Calculated properties

bare Al(111) surface, ordered monolayer of the alkyne C14H26 (R-C≡CH → RCC* + ½ H2, R = dodecyl), areal density 4.15 nm⁻², 2-molecule supercell by r²SCAN+rVV10 on rev-vdW-DF2 geometries (remark: not checked against measurements) => work function of the bare surface 4.15 eV
amorphous In-Ga oxide (In:Ga = 1:2), O atom (bonded to 2 In and 2 Ga; 2.42 Å from the defect) at an O vacancy holding one H (charge -1; as H on metal; the missing O was bonded to 1 In and 2 Ga; nearest metals Ga at 1.5 Å, In at 1.6 Å, Ga at 2.3 Å, Ga at 3.3 Å and In at 3.4 Å) by r2SCAN meta-GGA (remark: not checked against measurements; a learned potential made the glass; metals trap two of the electrons, and in HSE06 such forms are almost never as stable as charge +1; without the cell's charged background, about 0.2 eV higher per unit of positive charge; with the core hole its sign may differ) => initial-state O 1s binding energy relative to the average for oxygen in the defect-free film -0.09 eV, O 1s binding energy shift without final-state effects, relative to the same atom in the absence of the defect -0.48 eV
amorphous SiO2 with one OH group to six Si (modelled as Si36O75H6), reaction Si-O + HBr → Si-Br + H-O of one molecule with one Si-O bond, at one 1.61 Å bond picked as typical, with the attacked Si bonded to 4 O, and the leaving O to 2 Si at an angle of 170° to the bond, in the product by r²SCAN+rVV10 (remark: the glass is a bond-switching model; the attacked bond doesn't fully break) => interatomic distance from the attacked Si center to the leaving-group O 2.02 Å, Si–Br_mol distance at the attacked Si 2.31 Å, separation of the migrating hydrogen from the molecule-derived bromine 3.74 Å, d(O_leaving–H_transferred) 1.00 Å
(2×1) reconstruction of clean Si(001), band of the symmetric B-H stretch of BH2 bonded to Si and Sn (one mode per cell) at the reacting site after the step BH3(g) → BH2* + H* (at the two atoms of one dimer (bare Si and bare Sn)), 2.4 nm² supercell by DFT (PBEsol) (remark: the product may have lower forms) => mean length of the bonds involved in the stretch 1.212 Å
gas-phase abstraction pathway from SiCl$_{4}$ + GeH$_{3}$ to SiCl$_{3}$ + GeH$_{3}$Cl by CCSD(T)//ωB97X-D3(BJ) => enthalpy change from reactants to products at 298 K 50.3 kJ mol⁻¹
rutile GeO2 (P42/mnm), Si on Ge's site next to a vacancy of O, charge 0, C2v symmetry by r2SCAN meta-GGA => length of the shortest Si–O bond at the defect center 1.673 Å, total spin moment m$_{spin}$ 0 μ_B
uncoated GaN(10$\bar{1}$0) substrate, ordered monolayer of the carboxylic acid C7HF5O2 (R-COOH → RCOO* + H*, R = pentafluorophenyl, H* on a surface anion), areal density 3.04 nm⁻², 1-molecule supercell by r²SCAN+rVV10 on rev-vdW-DF2 geometries (remark: this kind of calculation missed its lab check; such changes were mostly too negative) => surface-dipole contribution to the work function change on coating (vacuum-level step, no band bending) -0.36 eV
clean Rh(111) surface, Hf atom (bonded to 3 N, H and C, and to 3 Rh of the surface) of intact adsorbed HfCp(NMe2)3, at a coverage of 1.01/nm² by r²SCAN on r²SCAN+rVV10 geometries (remark: partly dissociated, with a bond stretched by over 18%) => initial-state Bader charge of Hf (no core hole) 2.17 e, Bader charge of Hf with the core hole (hole charge included) 1.99 e, number of electrons gained by the adsorbate on core-hole formation from Bader analysis, which overestimates the charge transfer 1.01
bare In$_{0.5}$Ga$_{0.5}$As (110) substrate, surface In atom (bonded to 3 As, and to Br of the adsorbate; 0.3 Å below the adsorbate-free surface's top heavy atom) beside reacted HBr (split into Br (on In) and H (on As)), at a coverage of 0.69/nm² by PBEsol ΔSCF on r²SCAN+rVV10 geometries (remark: its lab check passed, but had no case like this; the alloy is an ordered stand-in; other products may be lower) => In 3d5/2 binding energy shift relative to the substrate peak -0.16 eV
wet-etch step in which OH⁻ cleaves the Si-O bond of Si(GeH$_{3}$)$_{3}$-OH, a cluster representing SiGe, in aqueous solution, 3 extra explicit H2O, [etchant] = 1 M, associative pathway by ωB97M-V/C-PCM//B3LYP-D4 (remark: this method missed its lab check; the change with temperature is unreliable) => log10 of the pseudo-first-order Eyring rate constant per bond in s⁻¹ at 80 °C and 1 mol/L etchant 5.2
a-GaZnO (Ga:Zn = 5:1), O atom (bonded to 1 Ga and 2 Zn; 3.56 Å from the defect) at an O vacancy holding one H (charge +1; as H on metal; the missing O was bonded to 3 Ga; nearest metals Ga at 1.8 Å, Ga at 2.3 Å, Ga at 3.1 Å, Zn at 3.1 Å and Ga at 3.5 Å) by HSE06 on r²SCAN geometries (remark: such values missed their lab check; a learned potential made the glass; the sign means little, as η is near 1) => ¹⁷O QCC (C_Q) 5.22 MHz
gaseous Si(OMe)4, name: tetramethoxysilane by binary-encounter-Bethe (BEB) theory on G0W0 levels//ωB97X-D3(BJ) (remark: not checked against measurements) => Maxwellian electron-impact ionization rate coefficient at T$_{e}$ = 2 eV 2.9e-16 m³/s, Maxwellian electron-impact ionization rate coefficient at T$_{e}$ = 3 eV 2.9e-15 m³/s, Maxwellian electron-impact ionization rate coefficient at T$_{e}$ = 5 eV 2.2e-14 m³/s, Maxwellian electron-impact ionization rate coefficient at T$_{e}$ = 10 eV 1.3e-13 m³/s
2H-aluminum nitride, silver dopant on an aluminum site, charge +1, spin 3/2, about C3v symmetry, nucleus: Al with 4 N at 1.87 to 1.90 Å, 3.13 Å from the atom with the most spin, mean of 3 alike by r²SCAN on HSE06 geometries (remark: the isotropic part lacks core polarization) => ²⁷Al isotropic hyperfine coupling constant -4.75 MHz, ²⁷Al anisotropic hyperfine constant b (A∥ = a + 2b) 0.42 MHz
cerium-doped rocksalt ZnO, dopant site fraction 2.08%, compensating cation-vacancy site fraction 2.08%, zero external stress, random alloy modelled by one Zn$_{46}$CeO$_{48}$ SQS by r²SCAN+rVV10 (remark: this method missed its lab check) => energy difference from the wurtzite phase, E − E$_{wurtzite}$ 128.4 meV per formula unit
(0001) face of 4H-SiC with each surface silicon capped by a single hydrogen atom, band of the bend of SiH bonded to three C (8 modes per cell) at the reacting site after the step Si-H* + Hf(NMe2)4 → Si-Hf(NMe2)3* + HNMe2, 1.0 nm² supercell by DFT (PBEsol) (remark: the product may have lower forms; less sure, as it couples to atoms that were held) => intensity-weighted mean harmonic frequency 729 cm^-1
YAl$_{3}$N$_{4}$ (Cm, monoclinic), gold dopant on an yttrium site, chemically ordered alloy, elemental reservoirs (Δμ$_{i}$ = 0 for all species) by r²SCAN with HSE06 band edges (remark: not checked against measurements) => defect formation energy at mid-gap 6.21 eV, thermodynamically stable charge state at E$_{F}$ = E$_{VBM}$ + E$_{g}$/2 -1 e
Ti2N (P42/mnm), Cl migration by the interstitial mechanism, at rest Cl takes a site of N and pushes that atom out, in the fastest direction, along [001], under 1 bar of Cl2, as if the solution stayed dilute and no compound formed by r²SCAN + harmonic transition-state theory (remark: not checked against measurements; the lowest interstitial has a host atom off its site, which may take a high barrier to reach; in the undisturbed crystal it would dissolve less, bind to vacancies more strongly and perhaps move faster; one saddle of the network is mostly a move of host atoms, with an assumed prefactor; reaching this path from the most stable site may cost more) => log10 permeability in atoms/(m·s) at 100 °C -8.3, log10 permeability in atoms/(m·s) at 400 °C 3.0, log10 permeability in atoms/(m·s) at 800 °C 8.3
OH-terminated amorphous SiO$_{2}$ (4.1 OH nm⁻²), reaction O-H* + Zr(NMe2)4 → O-Zr(NMe2)3* + HNMe2 (first ligand exchange), 1.45 nm² surface cell by r²SCAN+rVV10 (remark: one patch of a glass that a learned potential made; other bonds change too; the saddle covers only a later part of the step) => TS bond length of the new H-N bond 1.02 Å, TS bond length of the new Zr-O bond 2.95 Å, saddle-point distance R(O···H) of the bond broken in the reaction 2.41 Å, saddle-point distance R(Zr···N) of the bond broken in the reaction 2.53 Å
Zn$_{2}$SnO$_{4}$ (P$_{4122}$), with 12.5% of Sn replaced by Ce (1.5 × 10^21 cm^-3), regularly spaced neutral dopants, constrained to the pristine r2SCAN cell, no SO coupling by HSE06 on r²SCAN geometries (remark: not checked against measurements) => doping-induced valence band edge shift (aligned at the host cores) 0.004 eV, remaining spectral weight at the top of the valence band 96 %, Ce contribution to the valence band maximum 0.8 %, doping-induced conduction band edge shift (aligned at the host cores) 0.195 eV, band-unfolding weight of the CBM state 90 %, Ce contribution to the conduction band minimum 1.1 %
w-ZnO:Be with Be at 8.33% of cation sites, (0001)-oriented film at +2% epitaxial strain, biaxial, one Zn$_{44}$Be$_{4}$O$_{48}$ special quasirandom structure, uniform switching through the hexagonal layered (h-BN-type) phase by HSE06 on r²SCAN+rVV10 geometries (remark: not checked against measurements) => ferroelectric switching energy barrier 188.3 meV per formula unit
NiSi(010) surface step CH$_{2}$CHNH$_{2}$(ad) → CHCHNH$_{2}$(ad) + H(ad) (Ni/Si-terminated, cell edges b < a < c) by RPBE//rev-vdW-DF2 => reaction barrier measured from the adsorbed reactant 1.58 eV, transition-state energy referenced to the vapor-phase reactant 0.23 eV
a-Al$_{2}$O$_{3}$ on a-InGaZn$_{4}$O$_{7}$, interstitial O (charge 0; 1.4 Å into the amorphous Al2O3 from the interface; nearest its centre are O at 0.0 Å, Al at 1.7 Å and Al at 1.8 Å) in a stack by PBEsol on HSE06 geometries (remark: atoms' shifts narrowly missed their lab check; one small model of the interface; includes a wider rearrangement of the stack; atoms move off their sites) => initial-state O 1s BE shift due to the defect for the atom with the higher of 2 distinct values 3.1 Å from its center 0.12 eV, initial-state O 1s XPS shift produced by the defect at a single atomic site 3.2 Å from its center 0.01 eV, initial-state Al 2p XPS shift produced by the defect at a single atomic site 3.3 Å from its center -0.03 eV
fivefold site on the (01$\bar{1}$2) surface of CrF$_{3}$, reaction Cr* + 3 F* + 3 Al(CH3)3(g) → Cr vacancy + Cr(CH3)3(g) + 3 AlF(CH3)2(g) at a top Cr atom (originally bonded to 5 F), surface unit cell of 1.27 nm² by rev-vdW-DF2//r²SCAN+rVV10 (remark: r2SCAN+rVV10 missed its lab check on which materials etch; includes a rearrangement of the surface; its electronic state is in doubt) => net reaction energy per atom removed 3.43 eV
a-InZnO (In:Zn = 2:1), 24 Zn atoms, quenched sample no. 3, free of defects by r2SCAN meta-GGA (remark: not checked against measurements; a learned potential made the glass) => average initial-state Zn 1s binding energy shift of the 19 atoms coordinated by 4 O, relative to the average over all Zn atoms 0.02 eV, average initial-state Zn 1s binding energy shift of the 4 atoms coordinated by 5 O, relative to the average over all Zn atoms -0.27 eV